First-principles data

* amorphous oxide with a metal composition of In:Ga:Zn = 5:1:6, Zn atom (neighbours O at 1.94, 1.95, 1.97 and 2.23 Å; nearest metal Zn at 3.03 Å; 2.9 Å from the defect) at interstitial H (charge +1; as a hydroxyl; nearest metals Zn at 2.6 Å, Zn at 2.6 Å, In at 2.6 Å, Zn at 2.8 Å and Zn at 2.8 Å): LAK on r²SCAN geometries (remark: such values missed their lab check; a learned potential made the glass; includes a lasting rearrangement of the glass) QCC C_Q for Zn-67 25.9 MHz, quadrupole asymmetry parameter η 0.17
* a-InGaZnO₄, O atom (neighbours Ga at 1.85 Å (which has 4 O), Ga at 1.86 Å (4 O), Zn at 2.00 Å (4 O); 2.83 Å from the defect) at an O vacancy (charge +2; the missing O was bonded to 1 In and 2 Ga; nearest metals In at 2.1 Å, Ga at 2.6 Å, Ga at 2.7 Å, Ga at 2.8 Å and Zn at 3.0 Å): HSE06 ΔSCF on r²SCAN geometries (remark: not checked against measurements; a learned potential made the glass; includes a lasting rearrangement of the glass; without the cell's charged background, about 0.2 eV higher per unit of positive charge) O 1s binding energy relative to the average for oxygen in the defect-free film 0.45 eV
* zinc-blende SiGe, Ge vacancy (VGe), an ordered alloy, charge -2, spin 1, about D2d symmetry, nucleus: Si with 4 Ge at 2.40 to 2.44 Å, 4.24 Å from the atom with the most spin, mean of 4 alike: DD-PBE0 on HSE06 geometries (remark: a lower, rearranged state exists; the state is in doubt; the isotropic part lacks core polarization) A_iso(²⁹Si) -14.5 MHz, silicon-29 dipolar hyperfine coupling constant (A∥ − A_iso)/2 -2.30 MHz
* the gas-phase reaction Pt(CH3)2(CO)2 → Pt(CH3)(CO)2 + CH3: CCSD(T)//PBE0-D3(BJ) (remark: not checked against measurements) molar reaction enthalpy at 298 K 276.6 kJ mol⁻¹
* 2H-MoSe₂ (space group P63/mmc) doped with 2.0×10²¹ cm⁻³ tantalum occupying 12.5% of the molybdenum sites, bulk layered crystal, periodic array of neutral dopants, at the undoped r2SCAN+rVV10 lattice, no spin-orbit coupling: LAK on r²SCAN+rVV10 geometries (remark: not checked against measurements) Fermi level depth below the valence band maximum (undoped host, rigid-band approximation, same hole concentration) 0.464 eV, D(EF) for rigid bands of the pure host at matched hole density 1.3e+22 per eV per cm³
* gas-phase negative ion formation via e⁻ + IrO₃ → IrO₂ + O⁻: B2GP-PLYP-D3(BJ)//ωB97X-D3(BJ) (remark: not checked against measurements; spin-contaminated) thermodynamic threshold energy at 0 K 2.24 eV
* dissociation of adsorbed CH₂CHCHCH₂ into CH₂CHCHCH* and H* on Si-terminated C54 TiSi₂(111): rev-vdW-DF2 (remark: this method missed its lab check) forward barrier Ea,fwd, referenced to the adsorbed reactant 0.96 eV, transition-state energy referenced to the vapour-phase reactant -0.26 eV
* Cu2O (space group Pn-3m), F on O's site: HSE06 distance between F and its nearest neighbor Cu in the +1 charge state 1.95 Å, off-centre displacement of the F atom at charge +1 0.04 Å, distance between F and its nearest neighbor Cu in the 0 charge state 2.07 Å, off-centre displacement of the F atom at charge 0 1.54 Å, distance between F and its nearest neighbor Cu in the -1 charge state 2.17 Å, off-centre displacement of the F atom at charge -1 1.71 Å